DFT results

[HSE06] TiPI (space group P3m1), two-dimensional structure, 2 layers (remark: doubtful: the step to a band edge, which was taken from another method's bands, may not hold here): electron affinity (EA) = 3.56 eV
[PBEsol] (100) polar orthorhombic hafnium dioxide surface (space group Pca2_1), 7.8 Å film: electron affinity (EA) = 3.18 eV; vs measured: HfO2 (phase not stated): electron affinity = 2.5 eV
[PBEsol] (100) BaScO2I surface (space group Cmcm), 12.1 Å film: electron affinity (EA) = 4.39 eV
[r2SCAN+D3(BJ)-ATM] WSSe, two-dimensional structure (remark: doubtful): electron affinity (EA) = 3.44 eV